Calculated properties

the reaction Cu(hfac)(vtms)(g) + 7/2 N2O(g) → Cu(s) + vtms(g) + 5/4 CF4(g) + 7/4 CO2(g) + 2 CO(g) + 7/2 N2(g) + HF(g), hfac: hexafluoroacetylacetonate, vtms: vinyltrimethylsilane, SiC5H12 by RPBE//rev-vdW-DF2 (remark: this method missed its lab check, putting depositions too far uphill) -> reaction energy (electronic) -8.40 eV, thermodynamic driving force as ΔG of reaction at 200 °C, each gas at 1 bar -13.28 eV, thermodynamic driving force as ΔG of reaction at 300 °C, each gas at 1 bar -14.20 eV, thermodynamic driving force as ΔG of reaction at 400 °C, each gas at 1 bar -15.12 eV
BAs (F-43m) at 6.25% Ge occupancy of the B site (2.3×10²¹ Ge atoms per cm³), without spin-orbit coupling, periodic arrangement of neutral dopant atoms, undoped bulk r2SCAN cell dimensions by TASK on r2SCAN geometries (remark: not checked against measurements) -> E_F − E_C (undoped host with the same number of electrons in jellium) 0.468 eV
Si0.5Ge0.5(100)-(2×1), with one Cl on each dimer atom, etch step (*Ge)(*Si)(*SiCl)GeCl + Cl(g) → (*Si)(*SiCl)GeCl2 + *Ge• (Cl• breaking the Ge-Ge back bond), at a site where one Ge atom starts bonded to Cl at 2.16, Si at 2.41, Si at 2.47, Ge at 2.44 Å, 1.22 nm² cell by rev-vdW-DF2//r2SCAN+rVV10 (remark: not checked against measurements; its electronic state is in doubt; one random arrangement of the alloy; other bonds change too; without the halogen atom's spin-orbit coupling) -> ΔE_rxn (separated reactants → product) -1.39 eV
loss of one F atom from adsorbed PF₃ to the Rh(100) surface, leaving PF₂* and F* by harmonic transition-state theory on RPBE//rev-vdW-DF2 -> log10 of the forward rate constant in s⁻¹ at 200 °C 1.5, log10 of the forward rate constant in s⁻¹ at 300 °C 3.4, log10 of the forward rate constant in s⁻¹ at 400 °C 4.8, common logarithm of the rate constant of the back reaction in s⁻¹ per site, at 300 °C and unit coverages 5.1, log10 of the reaction probability per gas-surface collision at 300 °C -2.6
oxygen vacancy near the interface between amorphous Al₂O₃ and SnO(001), layer: amorphous Al₂O₃, distance from interface 2: 4.9 Å, bonded atoms: 3 Al by HSE06+D3(BJ) (remark: one site in one model; a lower structure may be missing; this method missed its lab check) -> effective U for charge state +1 -1.14 eV
monoclinic zirconia, point defect Os_Zr, charge +3, spin 1/2, about C1 symmetry, nucleus: Zr with 7 O at 2.04 to 2.30 Å, 3.48 Å from the atom with the most spin by DD-PBE0 on HSE06 geometries (remark: hardly checked against measurements for such a metal; the isotropic part lacks core polarization) -> b(⁹¹Zr) (axial hf coupling, A∥ = a + 2b) -2.11 MHz
an O vacancy with added F near the interface of amorphous Al2O3 on amorphous SiO2, 2.6 Å into the amorphous Al2O3 from interface 1 by r2SCAN (remark: one site in one model; not checked against measurements) -> DFT reaction energy of passivation against F₂ molecules, E_F at mid-gap in amorphous Al₂O₃ (negative values exothermic) -5.99 eV, ΔE of the reaction defect + HF → passivated defect + 1/2 H₂ at E_F = midgap of amorphous Al₂O₃ (ΔE < 0 exothermic) -3.17 eV
single V atom on suspended graphene with a hexavacancy (one C6 ring missing) whose 6 rim atoms are each saturated with one F, TS for passing through the sheet by r2SCAN+rVV10 -> normal distance to the central plane of the 2D layer 1.40 Å, Bader charge of V 1.24 e, Hirshfeld-partitioned spin magnetization on V 2.87 μB, total spin moment M_tot 3 μB, shortest V-F distance 1.94 Å, shortest V-C distance 2.01 Å
amorphous indium zinc oxide with an atomic In:Zn ratio of 1:2, O atom (bonded to 2 In and 2 Zn; 4.00 Å from the defect) at interstitial H (charge -1; as a hydroxyl; nearest metals Zn at 2.5 Å, Zn at 2.6 Å, Zn at 2.7 Å, Zn at 2.8 Å and Zn at 2.9 Å) by HSE06 on r2SCAN geometries (remark: such values missed their lab check; a learned potential made the glass; it may ionize in a larger cell; metals trap two of the electrons, and in HSE06 such forms are almost never as stable as charge +1; includes a lasting rearrangement of the glass) -> ¹⁷O C_Q -3.13 MHz
Si₂Cl₆ adsorbed on hydroxylated wurtzite ZnO(0001) with 5.6 bridging OH per nm², intact molecule, surface coverage 0.92 nm^-2 by rev-vdW-DF2//r2SCAN+rVV10 (remark: not checked against measurements; the slab has an unscreened polarization field; at best metastable, as a reacted form is lower in r2SCAN+rVV10; a bond of the surface opens) -> ΔE_ads (negative means binding) -1.90 eV
4H-SiC (P63mc), Nb on Si's site, 4H polytype, charge -1, spin 1, on the quasi-cubic site of Si, about C3v symmetry, nucleus: Si with 4 C at 1.84 to 1.92 Å, 2.9 Å from the atom with the most spin, mean of 3 alike by HSE06 -> net spin within the atom's Voronoi cell 0.036 electrons, N_s↑ − N_s↓ in the atom's PAW sphere 0.005 electrons, integrated d spin density inside the atomic PAW sphere 0.009 electrons
Ga3AlP4 (P-43m), Be on Al's site, an ordered alloy, in the growth that favours it most, with chemical potentials relative to the elements of -0.23 eV for Be and -1.01 eV for Al by r2SCAN with HSE06 band edges (remark: not checked against measurements) -> formation energy E_f of the defect with charge +1 for a Fermi level at the top of the valence band 1.80 eV, formation energy E_f of the defect with charge -1 for a Fermi level at the top of the valence band 1.08 eV, formation energy for E_F in the middle of the band gap -0.06 eV
short-circuited HfN(111)/Pca2_1-ZrO₂(001)/HfN(111) heterostructure with each electrode terminated by its N plane, 8 cation planes thick, rock-salt HfN strained to fit the film, abrupt single-domain model, polarization counted from cubic fluorite, at the interface that the polarization points toward by r2SCAN+rVV10 (remark: not checked against measurements; an electrode reconstructed; the film reconstructed here) -> out-of-plane separation Δz between the film's outermost cations and the electrode's terminating plane 2.36 Å, buckling of the first electrode layer 1.30 Å, Q_Bader/A of the electrode's nearer half -1.95 e/nm², mean Bader charge on the outermost oxygen atoms of the film -1.29 e, z(outermost O) − z(outermost cations) in the film (z pointing outward) 0.21 Å
the gas-phase protolysis Al(C2H5)(NH2)2 + NH3 → Al(NH2)3 + C2H6 by PBE0-D3(BJ)//ωB97X-D3(BJ) (remark: the same calculation in ωB97M-V missed its lab check on activation energies) -> Δ‡H at 298 K (singlet PES, referenced to separated reactants) 29.7 kJ mol⁻¹
amorphous GaF₃ (a-GaF₃), reaction Ga* + F* + Zn(C2H5)2(g) → Ga(C2H5)* + ZnF(C2H5)(g) at a top Ga atom (originally bonded to 5 F), A = 1.39 nm² per surface cell by r2SCAN+rVV10 (remark: not checked against measurements; one site of one small amorphous model) -> reaction energy of ligand uptake -0.95 eV
one Cr atom adsorbed on Si(111) with each topmost Si atom capped by a single F by rev-vdW-DF2 (remark: the same calculation in r2SCAN+rVV10 missed its lab check on metal adatoms; an idealized termination) -> E_ads (vs. isolated atom, negative = bound) -1.268 eV
scandium trialuminide (Pm-3m), random distribution of Ti on the Sc sublattice, Sc-site fraction 48%, overall site fraction 12.0/100, no phonons, direction-averaged by r2SCAN + Kubo-Greenwood on PBEsol geometries (remark: the extrapolation to zero broadening is over 20% unsure) -> residual electrical resistivity 17.2 uOhm cm, ratio of residual resistivity ρ_0 to defect content 1.4 μΩ cm per % of sites
monoclinic hafnium oxide (P2₁/c), Y_Hf-S_O associate, charge -1, on the O site with 3 Hf at 2.04 to 2.14 Å, atom: Hf with 6 O at 2.05 to 2.28 Å and 1 S at 2.38 Å, 2.4 Å from the defect by r2SCAN -> ground-state q_Bader(Hf) 2.54 e, shift in the QTAIM atomic charge of Hf from its value in the defect-free crystal -0.11 e
freestanding Hf₀.₅Zr₀.₅O₂ membrane with (101) faces and 8 cation layers, derived from the monoclinic P21/c polymorph, Hf/Zr in alternate layers, double-sided adsorption, 2 H₂O per side, cell area 41 Å² by r2SCAN on r2SCAN+rVV10 geometries (remark: the same calculation in r2SCAN+rVV10 missed its lab check) -> γ_surf (mean of both faces, relative to the crystal and free H2O at 0 K) 0.32 J m⁻², average adsorption energy E_ads per H₂O molecule, referenced to the clean slab (negative if favourable) -1.854 eV
Zn₄SeS₃ (P-43m), point defect N_S, ordered alloy, chemical potentials referenced to the elemental phases by rev-vdW-DF2 with HSE06 band edges (remark: not checked against measurements) -> formation energy for E_F in the middle of the band gap 2.20 eV, preferred defect charge q with the electron chemical potential at mid-gap -1 e
In-Ga-Zn oxide (amorphous, 1:4:1 metal atomic ratio), In atom (neighbours O at 2.04, 2.10, 2.11, 2.12 and 2.22 Å; nearest metal Ga at 3.09 Å), melt-quench model no. 3, without defects by LAK ΔSCF on r2SCAN geometries (remark: not checked against measurements; a learned potential made the glass) -> In 3d core-level shift (CLS) from the mean In binding energy in the pristine film -0.01 eV
a-InGaZnO₄ with OH coverage of 6.9 nm⁻², C atom (in C12H33N4Zr; bonded to 3 H and C; one of 4 alike) of reacted Zr(NEtMe)4 (turned into C12H33N4Zr (with H from the slab, on Ga and O)), coverage = 0.43/nm2 by PBEsol ΔSCF on r2SCAN+rVV10 geometries (remark: not checked against measurements; one small patch, and a learned potential made the glass; the surface is metastable, as it has a lower form; other products may be lower) -> ΔE_B(C 1s) versus C bonded to 3 H and C in Zr(NMeEt)4 vapour -0.52 eV
N-vacancy defect near the interface between SiO₂ and GaN(1-100), interface 1, 3.3 Å into GaN, 4×Ga coordination by HSE06 (remark: one site in one model; this method missed its lab check) -> effective U for charge state +2 -0.08 eV, effective U for charge state +1 2.49 eV, effective U for charge state 0 0.03 eV
PZT 50/50 (R3m), point defect Pt_Pb, substitutional site 3a, coordination number 9 with O ligands, mean bond length at the site 2.77 Å by HSE06 (remark: spin-orbit coupling matters here, and is left out; less sure for a partly filled d or f shell; the host's gap is unsure) -> (2+/0) charge transition level above the VBM 0.83 eV, (2+/0) charge transition level below the CBM 3.09 eV
hafnium carbide (Fm-3m), point defect Re_Hf by optB86b-vdW on r2SCAN geometries (remark: not checked against measurements) -> dissolution energy of Re with elemental bulk Re and Hf as reference states 3.13 eV
α-cristobalite SiO2(101) with 4.9 single silanols per nm², band of the Hf-O stretch of OH bonded to Hf (mixed with the Hf-O stretch of O bonded to Hf and Ti; Hf-O stretch of OH bonded to Hf and Ti; one mode per cell) at the reacting site after the step Hf-O-H* + TiCl4 → Hf-O-TiCl3* + HCl (earlier: HfCl4 binds at O-H and loses Cl as HCl, then H2O replaces the grafted group's Cl with OH, releasing HCl (three times)), 1.6 nm² cell by rev-vdW-DF2 (remark: the product may have lower forms) -> mean bond length ⟨r⟩ of the stretching bonds 1.969 Å
reaction Ru(tmm)(CO)3(g) + 4 O3(g) → Ru(s) + 5 CO2(g) + 2 CO(g) + 3 H2O(g), tmm: trimethylenemethane by r2SCAN+rVV10//rev-vdW-DF2 (remark: this method missed its lab check, putting depositions too far uphill) -> reaction energy (electronic) -30.81 eV, thermodynamic driving force as ΔG of reaction at 200 °C, each gas at 1 bar -33.99 eV, thermodynamic driving force as ΔG of reaction at 300 °C, each gas at 1 bar -34.67 eV, thermodynamic driving force as ΔG of reaction at 400 °C, each gas at 1 bar -35.34 eV
4-atom Mo nanocluster on adsorbate-free beta-Si₃N₄(0001), best structure from the search, no reaction with the substrate by HSE06+D3(BJ)//r2SCAN+rVV10 (remark: the same calculation in r2SCAN+rVV10 missed its lab check; an atom lies within the surface; the intact adatom is only metastable; the surface is metastable, as it has a lower form) -> average adatom–adatom binding energy per atom of the cluster, isolated-adatom reference (positive = attractive) -0.15 eV
Al(CH₃)₃Cl adsorbed on the Ni (111) facet by r2SCAN+rVV10//rev-vdW-DF2 (remark: the same calculation in rev-vdW-DF2 missed its lab check; a bond is so stretched that an adsorbate may be little more than its pieces) -> formation energy taking Al(s), CH₄(g), HCl(g) and H₂(g) as the reference states -1.18 eV
In-Ga-Zn oxide (amorphous, 10:1:1 metal atomic ratio), In atom (bonded to 6 O; 3.01 Å from the defect) at interstitial H (charge -1; as H on metal; nearest metals In at 1.8 Å, In at 2.6 Å, In at 2.9 Å, In at 3.0 Å and In at 3.1 Å) by r2SCAN (remark: such values missed their lab check, which had only other elements; a learned potential made the glass; the structure isn't a minimum in HSE06; usually not the lowest form at this charge) -> indium-115 quadrupolar coupling C_Q 221 MHz, η_Q 0.80
ScF₃(100) at its fivefold site, reaction Sc(NH2)2* + F* + NH3(g) → Sc(NH2)3* + HF(g) at a top Sc atom (originally bonded to 5 F), A = 1.62 nm² per surface cell by HSE06-D3(BJ)//r2SCAN+rVV10 (remark: not checked against measurements; a state may be metastable; includes a rearrangement of the surface) -> reaction energy of ligand uptake 1.43 eV
amorphous indium gallium oxide with an atomic In:Ga ratio of 1:5, O atom (bonded to 3 In and 1 Ga; 3.07 Å from the defect) at interstitial H (charge -1; as H on metal; nearest metals Ga at 1.5 Å, Ga at 2.7 Å, Ga at 2.9 Å, In at 3.2 Å and Ga at 3.3 Å) by r2SCAN (remark: such values missed their lab check; a learned potential made the glass; usually not the lowest form at this charge; includes a lasting rearrangement of the glass; the sign means little, as η is near 1) -> ¹⁷O C_Q 1.43 MHz, η_Q 0.96